First-principles data

r²SCAN with HSE06 band edges run on Zr3SiO8 (space group I-42m), N-for-O substitution, site 8i at 0.2 0.2 0.42 finished: 300 K emission peak width (FWHM) for capture of a CBM electron by the 0 charge state = 0.74 eV
r²SCAN with HSE06 band edges run on Cd5OS4 (space group I-4m2), O vacancy (remark: further charges may be stable) finished: (+2/0) transition level above the valence band = 1.40 eV, (+2/0) transition level below the conduction band = 0.34 eV
r2SCAN run on copper chromium zirconium sulfide (CuCrZrS4) (space group Imma), (001) surface plane, outermost layer 2 S, subsurface 2 Zr and, on the other side, outermost layer Cu, subsurface Cr2S4 finished: average surface energy = 0.63 J/m2, energy of filled surface states above the top of the valence band = 0.19 eV, azimuthally averaged mean surface stress (tensile > 0) = 0.2 N/m
HSE06 run on cadmium zinc sulfide (CdZn4S5) (space group P3m1), interstitial Zn (remark: further charges may be stable) finished: (+2/+1) double donor level above the valence band = 1.64 eV, (+2/+1) double donor level below the conduction band = 0.93 eV, (+1/0) donor level above the valence band = 1.92 eV, (+1/0) donor level below the conduction band = 0.64 eV
HSE06 run on Ag2HgGeTe4 (space group I-4), (110) surface plane, outermost layer Te, subsurface AgHg, from the bulk band edges finished: E_vac − E_CBM = 5.29 eV
HSE06 run on CaSiP2 (space group I-42d), (110) surface plane, outermost layer P, subsurface CaSi, from the bulk band edges finished: E_vac − E_CBM = 2.41 eV
r2SCAN run on scandium hafnium nitride (Sc5Hf3N8) (space group R-3m), neutral Hf vacancy, Hf-rich finished: formation energy before relaxation = 5.81 eV, Δμ_tot = 0.0 μ_B
r2SCAN run on In4GeS3 (space group I4/mmm), (100) surface plane, outermost layer In4GeS3, subsurface In4GeS3 finished: γ_surf = 0.33 J/m2
r²SCAN with HSE06 band edges run on chalcopyrite copper gallium sulfide, S vacancy, in the growth that favours it most finished: charge-state 0 formation energy (EF at the VB maximum) = 1.60 eV, charge-state -1 formation energy (EF at the VB maximum) = 3.27 eV, charge-state -2 formation energy (EF at the VB maximum) = 5.21 eV
r²SCAN with HSE06 band edges run on Sr3Ta6Si4O26 (space group P-62m), La-for-Sr substitution, in the growth that favours it most (remark: further charges may be stable) finished: midgap formation energy = -1.56 eV
HSE06 run on Zn3Mn3O8 (space group C2/m), (20-1) surface, ending in Zn over O, from the bulk band edges finished: ionisation energy = 6.52 eV
RPA+ on r²SCAN's orbitals run on SiC, O migration by the vacancy mechanism, 4H, on C's site, paired with a vacancy of C, charge 0 (remark: this method missed its lab check) finished: ΔEm for migration in the (0 0 1) plane = 3.23 eV